Simulation summary

When P on N's site next to interstitial H in wurtzite GaN (P63mc) (charge 0, spin 1/2, about Cs symmetry, nucleus: N with 4 Ga at 1.94 to 1.96 Å, 4.93 Å from the atom with the most spin) is calculated with r2SCAN on HSE06 geometries (remark: this charge is never the stable one), the ¹⁴N NQCC is 0.36 MHz and the Voronoi spin population of the atom is 0.042 electrons.
When gaseous MoH5 (name: molybdenum pentahydride) is calculated with ωB97X-D3(BJ), the vibrational zero-point energy is 0.934 eV, the harmonic wavenumber of the lowest-frequency vibration is 341 cm^-1 and the maximum harmonic vibrational wavenumber is 2083 cm^-1.
We ran r2SCAN+rVV10 on (1-ethyl-1,4-cyclohexadiene)(ethylbenzene)ruthenium adsorbed on a full inhibitor layer of trimethoxy(propyl)silane (bound by Si(nPr)(OMe)3 + H* → SiC5H13O2* + CH4O; 2.8 per nm²), less one molecule per cell, on amorphous SiO$_{2}$ surface bearing 4.1 OH groups per nm² (1.45 nm² periodic slab model) (remark: not checked against measurements; one patch of a glass that a learned potential made; the slab has a lower form) and found that its energy change on adsorption of the intact molecule (negative if bound) is -1.03 eV.
When the dissociation of MoF$_{2}$(NH$_{2}$) into MoF(NH$_{2}$) and F in the gas phase is calculated with B2GP-PLYP-D3(BJ)//ωB97X-D3(BJ) (remark: not checked against measurements), the BDE(0 K) is 5.50 eV.
When the product complex of the gas-phase reaction Si(OCH3)3(CH2CH2CH3) + Si(O)(OSiH3)3 → Si(OCH3)3(CHCH2CH3) + Si(OH)(OSiH3)3 (doublet; second reactant: a molecular model of a non-bridging oxygen, which is an Si-O radical; surface modeled: silica) is calculated with PW6B95-D3(BJ)//ωB97X-D3(BJ) (remark: not checked against measurements), the enthalpy relative to the separated reactants at 298 K is -150.8 kJ mol⁻¹.
When the aqueous reaction of [Al(OH)$_{3}$-NH$_{2}$]⁻, a cluster representing AlN in basic solution, with HF$_{2}$⁻ to cleave the Al-N bond (explicit solvation by 3 further H2O, 1 mol dm⁻³ etchant, mechanism in which the metal first coordinates the new ligand) is calculated with ωB97M-V/C-PCM//B3LYP-D4 (remark: this method missed its lab check; continuum solvation is poor at so high a charge; includes the metal's uptake of water; the metal may hold too few waters), the Gibbs free energy of association of the separated reactants into the reactant complex at 25 °C is -26.6 kJ mol⁻¹, the ΔG‡(TS1) vs. separated reactants (Al–F formation, 25 °C) is -11.6 kJ mol⁻¹, the ΔG of the intermediate vs. separated reactants (bond intact, new ligand other than H2O on the metal, 25 °C) is -65.3 kJ mol⁻¹, the Gibbs energy at 25 °C of the second transition state, where the aluminum–nitrogen bond breaks, referenced to infinitely separated reactants is -62.6 kJ mol⁻¹ and the ΔG$_{PC}$ relative to isolated reactants (T = 25 °C) is -78.1 kJ mol⁻¹.
When an O atom (bonded to 1 Ga and 2 Zn at 1.81 to 1.96 Å) in amorphous In-Ga-Zn-O (In:Ga:Zn = 1:3:2) (defect-free, melt-quenched sample 3) is calculated with r2SCAN meta-GGA (remark: such values missed their lab check; a learned potential made the glass; the sign means little, as η is near 1), the C_Q(¹⁷O) is -3.58 MHz and the η$_{Q}$ is 0.94.
When the In solute–vacancy exchange jump into a neighboring Rh site of metallic rhodium (Rh) (Fm$\bar{3}$m, No. 225) (2.69 Å hop along (0, 0.5, 0.5) in fractional coordinates) is calculated with RPBE + a wind-force scattering model (remark: the same calculation in r2SCAN missed its lab check; its sign is often wrong in transition metals), the K (= Z*$_{w}$·ρ, j ∥ jump direction, negative along the electron flow) is 47 micro-ohm cm.